Formula & Space group & Case & Theory & Valence band maximum below the vacuum level [eV] \\
\hline
CdSbSe2I & C2/m & (100) surface, 13.5 Å film & rev-vdW-DF2 & 5.34 \\
(010)-oriented ZnInGeAs3 surface & Cm & d_slab = 8.2 Å & DFT (LDA) & 5.09 \\